Simulation summary

PET-OMAD-S (machine-learned potential) run on BaCuAs (barium copper arsenide) (No. 194) (remark: without LO-TO splitting) finished: ω_max(Γ) = 183 cm⁻¹
HSE run on YAu5 (F-43m) (remark: without LO-TO splitting) finished: ω_max(Γ) = 226 cm⁻¹
GGA-PBEsol run on Ga4AlBN6 (No. 146), at a pressure of 6 GPa (remark: without LO-TO splitting) finished: ω_max(Γ) = 807 cm⁻¹
HSE run on NaCl-type TlBr (remark: without LO-TO splitting) finished: ω_max(Γ) = 48 cm⁻¹; vs experimental value: TlBr (Pm-3m): zone-centre TO phonon = 43 cm⁻¹ (table mostly at 300 K)
GGA-PBEsol run on Ba4SnSiS8 (No. 6) (remark: without LO-TO splitting) finished: ω_max(Γ) = 515 cm⁻¹
HSE06+D3 run on HfZrS3Se (No. 6), under uniaxial strain of -1% in the [001] direction (remark: without LO-TO splitting) finished: ω_max(Γ) = 328 cm⁻¹
GGA-PBEsol run on B1 ZrN, -2.4% equibiaxial strain in (111), other strain components zero (remark: without LO-TO splitting) finished: ω_max(Γ) = 554 cm⁻¹
PET-OMat-S (machine-learned potential) run on Heusler NbCo2Al, sheared by +1.5% between the [001] and [110] axes (remark: without LO-TO splitting) finished: ω_max(Γ) = 312 cm⁻¹
r²SCAN run on In5PSb4 (No. 160), biaxially strained by +1.5% in the (0001) plane (remark: without LO-TO splitting) finished: ω_max(Γ) = 293 cm⁻¹
MACE-MPA-0 (machine-learned potential) run on La3Y3Zn3AlSn2 (No. 44), at the lattice parameters of La3Y3Zn3AlGa2 (remark: without LO-TO splitting) finished: ω_max(Γ) = 221 cm⁻¹
PET-MAD-S 1.6+D3(BJ) (machine-learned potential) run on Sr3Al2O6 (strontium aluminum oxide) (No. 139) (remark: without LO-TO splitting) finished: ω_max(Γ) = 726 cm⁻¹
PET-OMAD-S (machine-learned potential) run on Ga3AlSbAs3 (No. 25) (remark: without LO-TO splitting) finished: ω_max(Γ) = 335 cm⁻¹
HSE06+D3 run on gamma-GaSe (No. 160), sheared by +1.5% between the [11-20] and [1-100] axes (remark: without LO-TO splitting) finished: ω_max(Γ) = 312 cm⁻¹; vs experimental value: unstrained GaSe (γ, R3m): highest zone-centre phonon = 307.4 cm⁻¹ (single crystal, 298 K, A1 mode, Raman scattering)
r²SCAN run on BaSrHgSb2 (barium strontium mercury antimonide) (No. 36) (remark: without LO-TO splitting) finished: ω_max(Γ) = 149 cm⁻¹
PET-MAD-S 1.6 (machine-learned potential) run on Li2LaBiTe4 (lithium lanthanum bismuth telluride) (No. 10) (remark: without LO-TO splitting) finished: ω_max(Γ) = 191 cm⁻¹
PET-OMat-S (machine-learned potential) run on Mg2CdZn2Te5 (magnesium cadmium zinc telluride) (No. 44) (remark: without LO-TO splitting) finished: ω_max(Γ) = 283 cm⁻¹